First-principles data

Sr5Sn3 (space group Fmmm), neutral missing Sr atom (5-fold site), 32-atom cell, Sn-rich; HSE06 (remark: doubtful: it includes the strain energy of another functional's geometry); formation energy 1.5 eV
BaSr2Mn2Si4O14 (space group C2), neutral Mn vacancy (4-fold site), 46-atom cell, from the pure elements; mBEEF (remark: doubtful: it includes the strain energy of another functional's geometry); formation energy 7.3 eV
In4Al3PAs6 (space group R3m), neutral In interstitial, 42-atom cell, from the pure elements; MACE-MPA-0 (machine-learned potential); formation energy 2.6 eV
Au13Cu3 (space group Amm2), neutral missing Au atom (site 2 of 7), 32-atom cell, Au-rich; HSE06 (remark: doubtful: it includes the strain energy of another functional's geometry); formation energy 0.6 eV
Sn2Si6C5Ge3 (space group Pm), neutral Ge-on-Sn antisite (next to 3 C and 1 Ge), 32-atom cell, from the pure elements; PBEsol; formation energy -0.5 eV
Fe2Co2PtNi3 (space group Pmm2), neutral Ni-on-Co antisite (next to 2 Co, 4 Fe, 4 Ni and 2 Pt), 32-atom cell, from the pure elements; PBEsol; formation energy -0.1 eV
Sr2Au2PAs (space group P-6m2), neutral P-on-As antisite, 24-atom cell, from the pure elements; MACE-MPA-0 (machine-learned potential); formation energy 0.0 eV
YNi11Si (space group C2/m), neutral Si-on-Ni antisite (next to 12 Ni, 1 Si and 1 Y), 26-atom cell, from the pure elements; r2SCAN (remark: doubtful); formation energy -1.2 eV
TiWRh3Co3 (space group P-4m2), neutral missing Co atom (next to 4 Co, 4 Rh and 4 W), 32-atom cell, from the pure elements; TM (remark: doubtful: it includes the strain energy of another functional's geometry); formation energy 2.7 eV
MoIr2Co (space group I4/mmm), neutral Ir-on-Mo antisite, 32-atom cell, from the pure elements; MACE-MPA-0 (machine-learned potential); formation energy 0.7 eV
NiPS (space group Pca2_1), neutral S-on-P antisite, 24-atom cell, from the pure elements; HSE06 (remark: doubtful: it includes the strain energy of another functional's geometry); formation energy 0.6 eV
Zn4HfSnO8 (space group P2/m), neutral interstitial H, 28-atom cell, from the pure elements; LDA (remark: doubtful: it includes the strain energy of another functional's geometry); formation energy 0.0 eV
TiNb2WAl12 (space group Cmm2), neutral Nb vacancy (site 1 of 2), 48-atom cell, from the pure elements; LDA (remark: doubtful: it includes the strain energy of another functional's geometry); formation energy 2.6 eV
SrCuP (space group P-6m2), neutral interstitial He, 24-atom cell, from the pure elements; AM05 (remark: doubtful: it includes the strain energy of another functional's geometry); formation energy 1.0 eV
BaPbHgO2Br2 (space group Cm), neutral Br-on-Pb antisite, 28-atom cell, from the pure elements; AM05 (remark: doubtful: it includes the strain energy of another functional's geometry); formation energy 3.8 eV
MnRh5 (space group P4/mmm), neutral missing Mn atom, 48-atom cell, Mn-rich; r2SCAN; formation energy 2.8 eV
Ag2AlTe3 (space group Cc), neutral missing Al atom, 36-atom cell, from the pure elements; PET-OMAD-S (machine-learned potential); formation energy 2.5 eV
Pt2AgSn4 (space group R-3m), neutral interstitial O, 28-atom cell, from the pure elements; HSE06 (remark: doubtful: it includes the strain energy of another functional's geometry); formation energy -0.8 eV
Ca2PtAl3 (space group R-3m), neutral Ca-on-Al antisite, 24-atom cell, from the pure elements; r2SCAN+SOC; formation energy 2.0 eV
Nb3WV2C6 (space group Pm), neutral missing Nb atom (site 1 of 3), 24-atom cell, from the pure elements; MACE-MPA-0 (machine-learned potential); formation energy 4.2 eV
NbPd6Cu (space group P4/mmm), neutral Pd-on-Cu antisite, 32-atom cell, from the pure elements; HSE06 (remark: doubtful: it includes the strain energy of another functional's geometry); formation energy 0.3 eV
LaAuBi (space group P6_3/mmc), neutral missing Au atom, 36-atom cell, from the pure elements; HSE06 (remark: doubtful: it includes the strain energy of another functional's geometry); formation energy 0.9 eV
Zr5Sb3P (space group P6_3/mcm), neutral interstitial N, 36-atom cell, from the pure elements; PBEsol; formation energy 0.5 eV
La3Rh7Au2 (space group C2/m), neutral La-on-Au antisite, 36-atom cell, from the pure elements; r2SCAN+SOC (remark: doubtful: it includes the strain energy of another functional's geometry); formation energy -0.1 eV